Simulation summary

WMoSeTe3 (Pm), 2D sheet, number of layers: 2
functional: DFT (LDA)
remark: doubtful
IP: 5.3 eV

KFeSe2 (C2/c), neutral Fe vacancy, 32-atom cell, from the pure elements
functional: DFT-PBEsol
formation energy: 2.2 eV

LiGe2N3 (Cmc21), neutral N vacancy (3-fold site), 36-atom supercell
functional: DFT-r2SCAN
net μ_spin per cell: 1 Bohr magnetons
maximum atom-resolved spin moment: 0.120 Bohr magnetons

KHgAs (11-20) (P63/mmc), 9.0 Å thick layer
functional: DFT-PBEsol
electron affinity (EA): 3.1 eV

Mg2AlInP2O10 (P21)
functional: DFT-r2SCAN
remark: doubtful: the cell and its end members may not have kept one structure
mixing energy relative to MgAlPO5 and MgInPO5 in the P21/c structure: 19.16 meV per atom

CuAu-ordered Al0.5Ga0.5As
functional: DFT-PBE
density: 4.304 g/cc
mean nearest-neighbour distance: 2.486 Å
mean Ga–neighbor distance (4 nearest neighbors): 2.498 Å
mean Al–neighbor distance (4 nearest neighbors): 2.482 Å

zincblende ZnO (110), 6.5 Å thick layer
functional: DFT-PBE
calculated VBM–CBM gap: 1.3 eV
measured: bulk ZnO (zinc blende, F-43m): band gap 3.27 eV

Hf2CN (P4/mmm), neutral antisite N on the C sublattice, 32-atom cell, chemical potentials of the pure elements
functional: DFT-PBEsol
formation energy: -1.8 eV